Computed values

Crystal, Space group, System, Functional, Remark, Result
diamond cubic Si, "Fd-3m, No. 227", "silicon self-interstitial complexed with a substitutional zinc atom, total spin moment of 1 μB in the +1 charge state and 0 μB in the 0 charge state", DD-r2SCAN, it has rearranged away from the named sites; such values missed their lab check, "vertical emission energy for radiative capture of an electron by the defect in charge state +1 0.47 eV; vertical excitation energy from the defect level to the CBM, initial charge state 0 0.49 eV; Eem for hole capture at q = 0 (vertical, if radiative) 0.65 eV; vertical hole photoionization energy of the defect in charge state +1 0.67 eV"
3C-SiC, -, "cobalt replacing silicon, total spin moment of 0 μB in the +1 charge state and 1 μB in the 0 charge state", r2SCAN meta-GGA, such energies were too low in their lab check, "vertical emission energy for radiative capture of an electron by the defect in charge state +1 0.50 eV; vertical excitation energy from the defect level to the CBM, initial charge state 0 1.10 eV; Eem for hole capture at q = 0 (vertical, if radiative) 0.63 eV; vertical hole photoionization energy of the defect in charge state +1 1.22 eV"
baddeleyite-type HfO2, -, "lutetium replacing hafnium complexed with lutetium replacing hafnium, μ_tot(q = -1) = 1 μB, μ_tot(q = -2) = 0 μB, q = -2 in a metastable atomic configuration", DD-r2SCAN, one charge is never the lowest (negative U); the pair isn't bound at some charges; such values missed their lab check, vertical emission energy for radiative capture of an electron by the defect in charge state -1 3.80 eV
β-Ga2O3, -, "rhenium replacing gallium, on Ga bonded to 6 O at 2.00 Å on average, magnetization 2 μB per cell at charge +2 and 3 μB per cell at charge +1", r2SCAN meta-GGA, the host also self-traps holes; such energies were too low in their lab check, "Eem for hole capture at q = +1 (vertical, if radiative) 0.27 eV; vertical hole photoionization energy of the defect in charge state +2 2.06 eV"
Hf1 O4 Zr1, "Pc, No. 7", "oxygen divacancy, two O sites: 2 Hf + 2 Zr at d̄ = 2.19 Å, and 2 Hf + 2 Zr at d̄ = 2.19 Å, M = 1 μB (q = -1), 0 μB (q = -2), metastable at q = -2", r2SCAN meta-GGA, one charge is never the lowest (negative U); the host also self-traps holes; such energies were too low in their lab check, "Eem for hole capture at q = -2 (vertical, if radiative) 3.72 eV"